Simulation summary

## Ga2In3P4Sb [R3m], (11-20) face, 4.1 Å slab
PBEsol+D3 results
remark: doubtful: it includes the strain energy of another functional's geometry
surface energy per unit area: 0.60 J/m^2

## W2TaTi [F-43m]
EAM (force field) results
frequency of the lowest Γ-point optical mode (negative values denote imaginary frequencies): 153.3 cm-1

## TiSi3O8 [P3]
HISS results
theoretical max. energy gap near EF: 7.023 eV
theoretical HOMO-LUMO energy gap ΔEHL: 7.023 eV

## Zn5Cu6Ge [P2/m], (001) face, 6.4 Å slab
LDA results
electron work function: 5.03 eV

## SnPd6Te2 [I4mm], (100) face, 4.0 Å slab
HSE12s results
theoretical electronic band gap: 0.00 eV

## Mg3Au2In [Pmc21], (110) surface, 7.9 Å film
TM results
electron work function: 3.93 eV

## Nb4FeP [P4/mcc], Ta substituting for Nb, 1 in 16
OFR2 results
DOS within ~0.4 eV of EF: 0.943 states/eV per atom

## GaZn3Ca [I4mm], Hg-for-Ga substitution (Hg_Ga), site fraction 1/5
SOGGA results
remark: doubtful: it includes the strain energy of another functional's geometry
substitution energy E_sub: 0.26 eV